Simulation summary

HSE06@PBE run on stishovite (SiO₂), (1 0 0) facet, 10.5 Å film finished: electron affinity = 3.21 eV [experimental value: SiO2 (phase not stated): electron affinity = 0.9 eV]
vdW-DF-C09 run on Pb₃SSe₂ in P2₁/m, (1 0 0) facet, 14.8 Å film finished: electron affinity = 4.04 eV